First-principles data

According to hybrid DFT (HSE06), the point defect C_i in ordered Mg0.5Zn0.5Se [No. 115] (alloy with an ordered atomic arrangement) (remark: this charge state isn't settled) has a nearest-neighbour C–Se distance, charge state +3 of 1.90 Å, a nearest-neighbour C–Se distance, charge state +2 of 1.87 Å, a nearest-neighbour C–Zn distance, charge state +1 of 1.92 Å, a nearest-neighbour C–Se distance, charge state 0 of 1.84 Å and a nearest-neighbour C–Se distance, charge state -1 of 1.91 Å.
At the DD-RSH-CAM level, the point defect C_Zn in zinc monoselenide shows a nearest-neighbour C–Se distance, charge state -1 of 1.73 Å, a distance of the C atom from the lattice site, charge -1 of 2.78 Å and a distance of the C atom from the lattice site, charge -2 of 2.84 Å.